Crystal  Symmetry  Case  Theory  Remark  Result
scheelite-type barium molybdate(VI)  I41/a  Si-for-O substitution (SiO), sublattice concentration 1/16  DFT-HSE06  -  ΔE_sub 7.01 eV
Hf2CrN3  P-3m1  Al-for-Cr substitution (AlCr), sublattice concentration 1/8  r²SCAN+rVV10  -  DOS near EF (about ±0.4 eV) 0.272 states/eV per atom; spin polarization near the Fermi level -21.53 %; total spin magnetic moment of the cell 14.19 Bohr magnetons; largest atomic spin magnetic moment 2.187 Bohr magnetons
Pt2Al3  P-3m1  Ti-for-Pt substitution (TiPt), sublattice concentration 1/18  DFT-r2SCAN  -  ΔE_sub 4.02 eV
Mo3S2Se4  Cm  sheet, 2 layers  HISS  doubtful  E_vac − E_VBM 5.34 eV
LuNi2Al5  Immm  -  PBEsol+DMFT  -  long-time d-shell moment in the paramagnet (maximum over sites) 0.026 Bohr magnetons; maximum instantaneous local moment of a d shell 0.936 Bohr magnetons; quasiparticle mass enhancement 1.050
GaAl6As6Sb  R3m  neutral Al vacancy (VAl) (site 5 of 6), 42-atom supercell  DFT-r2SCAN  -  average outward movement of the atoms coordinating the defect site -0.067 Å; maximum host-atom displacement Δr_max 0.137 Å
ordered Mg2Si0.25Sn0.75  -  (111) film, with a thickness of about 12 Å  DFT-PBEsol  -  E_vac − E_VBM 3.40 eV
alpha-Sr2VO4  -  -  vdW-DF  -  total magnetic moment per atom 0.12 μ_B/atom
ordered BaS0.2Se0.8  Immm  -  HISS  doubtful  electron band mass 0.41 m0
Hf4TaSe5Te5  P3m1  neutral Te vacancy (VTe) (site 3 of 5), 45-atom supercell  r²SCAN+D3(BJ)  doubtful: the cells may differ in a second way, such as a distortion that only some of them made, so their differences needn't come from the stated change  DOS near EF (about ±0.4 eV) 0.316 states/eV per atom
Co3Ni(001) surface  Pmmn  film thickness 12.8 Å  DFT-HSE06  doubtful: it includes the strain energy of another functional's geometry  surface energy 1.44 J m⁻²
CaPtGe  P31m  Sn substituting for Ge, 1 in 9  DFT-r2SCAN  -  ΔE_sub -0.15 eV
Nb2V2C3  C2/m  -  PET-OMat-S (machine-learned potential)  without LO-TO splitting  maximum zone-center phonon frequency (no LO-TO splitting) 689 cm⁻¹
YScCSe  P-3m1  -  DFT-PBEsol  -  DOS near EF (about ±0.4 eV) 0.136 states/eV per atom
Mg2BiO4  I41/amd  neutral Bi vacancy (VBi), supercell size: 28 atoms, reference: pure elements  DFT-r2SCAN  -  formation energy 7.39 eV
Sc3Ir2CoSn3  P-62m  neutral Sc vacancy (VSc), supercell size: 27 atoms, reference: pure elements  DFT-HSE06  doubtful: it includes the strain energy of another functional's geometry  formation energy 4.23 eV
TiAgAl2  P4mm  neutral Ag vacancy (VAg), 32-atom supercell  DFT-r2SCAN  -  average outward movement of the atoms coordinating the defect site -0.054 Å; maximum host-atom displacement Δr_max 0.147 Å
Ti2SnN(11-20) surface  P63/mmc  film thickness 6.3 Å  DFT-r2SCAN  -  average distance from each atom to its closest neighbor 2.219 Å; slab thickness between the outermost nuclei 5.233 Å; separation of the closest pair of atoms 1.959 Å
platinum digermanide (PtGe2)  Pnnm  (110) facet, film thickness 12.7 Å  DFT-HSE06  doubtful: it includes the strain energy of another functional's geometry  surface energy 0.94 J m⁻²
Fe7Co  Fmmm  Au-for-Co substitution (AuCo), sublattice concentration 1/4  PBEsol+DMFT  -  long-time d-shell moment in the paramagnet (maximum over sites) 0.945 Bohr magnetons; maximum instantaneous local moment of a d shell 2.041 Bohr magnetons
Sc3GaAl2N6  P-3m1  neutral Sc vacancy (VSc) (site 1 of 2), supercell size: 48 atoms, reference: pure elements  N12  doubtful: it includes the strain energy of another functional's geometry  formation energy 8.52 eV
Pd9AuSn2  P4/mmm  neutral Pd vacancy (VPd) (site 2 of 4), 24-atom supercell  WC  -  DOS near EF (about ±0.4 eV) 0.783 states/eV per atom
TaRuCoZn  F-43m  -  HISS  -  DOS near EF (about ±0.4 eV) 0.033 states/eV per atom
Ag3Cu2NiSn2  P-4m2  Co-for-Ni substitution (CoNi), sublattice concentration 1/4  SevenNet-l3i5 (machine-learned potential)  -  ΔE_sub 0.52 eV
Mn2FeGeN  I4/mcm  -  BEEF-vdW  doubtful: a missing or small moment may come from starting with too little spin, or none  DOS near EF (about ±0.4 eV) 1.103 states/eV per atom
SrCuTeO6  P312  neutral Sr self-interstitial (Sr_i), 27-atom supercell  DFT-HSE06  doubtful  total spin magnetic moment of the cell 3 Bohr magnetons; largest atomic spin magnetic moment 0.986 Bohr magnetons
HfIrRhNi  Pmmm  neutral Ni-on-Ir antisite (NiIr), 32-atom supercell  DFT-r2SCAN  -  average outward movement of the atoms coordinating the defect site -0.019 Å; maximum host-atom displacement Δr_max 0.041 Å
Y3AgGa12  P4/mmm  neutral Ga vacancy (VGa) (site 1 of 5), supercell size: 32 atoms, reference: pure elements  DFT-PBEsol  -  formation energy 1.12 eV
MgLa2MnO6(11-20) surface  R-3  film thickness 5.5 Å  r²SCAN+rVV10  -  E_vac − E_VBM 5.83 eV
La2PdIn2(110) surface  C2/m  film thickness 11.2 Å  r²SCAN+SOC  doubtful: it includes the strain energy of another functional's geometry  surface energy 0.93 J m⁻²
K3NiO2  P41212  neutral Ni vacancy, 24-atom cell  DFT-PBEsol  -  total spin magnetic moment of the cell 4 Bohr magnetons; largest atomic spin magnetic moment 0.933 Bohr magnetons
ordered Cs0.6Rb0.4I  -  (100) film, ≈8-Å-thick layer, film plane {211} in the underlying cubic frame  DFT-PBEsol  -  E_vac − E_VBM 4.71 eV